1. zincblende indium arsenide, Si on the In site, charge +1, no free-carrier scattering, 1e20 defects/cm³: HSE06 (partly with r²SCAN force constants) + T-matrix and Boltzmann transport (remark: the same calculation in r2SCAN missed its lab check on dopants that give free carriers; the defect's scattering is probably a little low) κL reduction at room temperature 29 %, defect-induced thermal resistivity at room temperature 15 m K/kW
2. N/Ti-terminated TiN(100) with adsorbed Ti(C6H6)2: rev-vdW-DF2 maximum Ti–C bond distance in the adsorbate 2.29 Å, max. C-C bond length (adsorbate) 1.45 Å
3. diamond cubic silicon in Fd-3m, No. 227, interstitial N: DD-RSH-CAM (remark: a lower state may be missing; this method missed its lab check) max. stable charge state q 1 e, lowest stable defect charge state -1 e
4. a-InGaZnO4 (6.9 OH/nm²), intact adsorbed Si(OEt)4, coverage 0.86 per nm²: r²SCAN on r²SCAN+rVV10 geometries (remark: one small patch, and a learned potential made the glass; the surface is metastable, as it has a lower form; partly dissociated, with a bond stretched by over 18%; a bond of the surface opens) vacuum-level shift upon adsorption (vs. the adsorbate-free surface) -0.15 eV